Within linear response in PBEsol, RuBaP (P4/nmm) is found to have an electron-phonon coupling constant λ of 0.26.

Within linear response in PBEsol, PtSrGeSb2 (I4mm) is found to have an electron-phonon coupling constant λ of 0.63.

Within linear response in PBEsol, LaSi2 (P6/mmm) is found to have an electron-phonon coupling constant λ of 0.94.